Calculated properties

* Hg2ZnSSe2 (P3m1): DFT-LDA (remark: doubtful: it includes the strain energy of another functional's geometry) E_f -0.4 eV atom⁻¹
* beta-Li3N (P63/mmc): PBEsol+D3(BJ) E_f -0.5 eV atom⁻¹ [measured: Li3N (P6/mmm): formation enthalpy = -164 kJ/mol]
* monoclinic As1 B5 Bi2 P2 (C2, #5): optB86b-vdW (remark: doubtful: it includes the strain energy of another functional's geometry) E_f 0.2 eV atom⁻¹
* KMg4Sb3 (P4/mmm): HSE06 hybrid DFT E_f -0.6 eV atom⁻¹
* monoclinic Mg3 Pb1 S1 Se2 Te1 (Cm, #8): PBEsol+D3(BJ) E_f -0.9 eV atom⁻¹
* trigonal Mg1 Pb1 S3 Sn1 (P3m1, #156): DFT-LDA E_f -0.9 eV atom⁻¹
* tetragonal Cd1 Cu2 Pb1 S4 (I-42m, #121): r2SCAN meta-GGA E_f -0.4 eV atom⁻¹
* tetragonal Ba2 Cr1 Nb1 O5 S1 (I4mm, #107): DFT (PBEsol) (remark: not the ground state) E_f -2.4 eV atom⁻¹
* orthorhombic Lu4 O4 S3 (Amm2, #38): HSE06 hybrid DFT E_f -3.0 eV atom⁻¹
* VMnF6 (R-3): r2SCAN+rVV10 (remark: not the ground state) E_f -3.1 eV atom⁻¹
* TaHf2MoCo2 (Fmm2): r2SCAN meta-GGA E_f -0.1 eV atom⁻¹
* tetragonal Ga3 La1 Zn1 (I4mm, #107): r2SCAN meta-GGA E_f -0.6 eV atom⁻¹
* tetragonal Al1 Sb3 Ti2 (P-4m2, #115): DFT (PBEsol) E_f -0.4 eV atom⁻¹
* SrLa2Cu (P4mm): PET-OMat-S (machine-learned potential) E_f 0.0 eV atom⁻¹
* orthorhombic S1 Se2 Y2 (Immm, #71): MS2 (remark: doubtful: it includes the strain energy of another functional's geometry) E_f -2.1 eV atom⁻¹
* tetragonal ordered Sr0.25Ca0.75RhSn (I4mm, #107): r2SCAN meta-GGA E_f -0.7 eV atom⁻¹